Simulation summary

| crystal | space group | system | functional | calculated E_g [eV] |
|---|---|---|---|---|
| Sn2Cd3STe4 | C2/m | keeping the Sn2Ge3STe4 lattice | PBEsol | 0.0 |
| VFeAs2 | Pmc21 | - | HSE06 | 0.0 |